TPSS predicts that tetragonal MgSc2SnO [P4/mmm, tetragonal] has a D(E) averaged from about 0.2 eV below to about 0.2 eV above EF of 0.634 states/eV per atom.

HSE06 gives Fe2PtMnNi4 [P4/mmm] a D(E) averaged from about 0.2 eV below to about 0.2 eV above EF of 0.355 states/eV per atom, a spin polarization near the Fermi level of -46.96 % and a largest local magnetic moment (spin contribution) of 3.752 Bohr magnetons.

r2SCAN gives monoclinic GaTeS [P2_1/c, monoclinic] (remark: doubtful: two programs disagree under PBEsol) a c of 7.698 angstrom.

r2SCAN gives Li4CdN2 [C2/m] (+2.4% biaxial strain in the (0001) plane) a directionally averaged hole effective mass (harmonic mean) of 1.209 m_e, a median ħω of optical transitions of 4.096 eV, a strain energy of 4.839 meV per atom and an average in-plane stress (tensile positive) of 3.429 GPa.

HSE06 gives tetragonal Ca2AlGaN2 [I-4m2, tetragonal] (remark: doubtful: it includes the strain energy of another functional's geometry) an energy relative to the ordered P4mm structure of 3.370 meV per atom.

r2SCAN gives monoclinic ZrTi3Pd4In2Sb2 [C2, monoclinic] an average volume per atom of 20.1 Å3/atom.

SevenNet-0+D3(BJ) (machine-learned potential) predicts that monoclinic C6H6N2O4Se [Cc, monoclinic] has a bulk modulus K of 15 GPa.

r2SCAN gives Ta2Mo4C3 [C2/m] (-1.6% biaxial strain in the (001) plane) a maximum first-shell bond length around carbon of 2.156 angstrom and a relative change in the (001) interplanar spacing of 1.322 %.